First-principles data

Crystal, Space group, expt., Method, E_form [eV atom⁻¹]
SrSb₂, P2₁/m, -, r2SCAN+rVV10, -0.81
SrPb2F6, P-3m1, -, r2SCAN, -3.12
WSr₂O₅, Pna2₁, -, r2SCAN, -2.96
PtGeTe, P2₁3, -, r2SCAN+rVV10, -0.48
HoO₄I, Pca2₁, -, r2SCAN+D4, -1.96
BeSb2, P-4m2, -, r2SCAN+rVV10, 0.43
RbHSO₃, R3m, -, r2SCAN, -1.52
CaP, Fm-3m, -, PBE, -0.70
PbSiTe3, Cmc21, -, r2SCAN+rVV10, -0.14
BiPdRb, P2₁3, -, r2SCAN+rVV10, -0.32
wurtzite LiI, -, "LiI (NaCl type, Fm-3m): formation enthalpy -64.6 kcal/mol (298 K)", r2SCAN+rVV10, -1.36
Re₄ScSi₂, Cmmm, -, r2SCAN, -0.38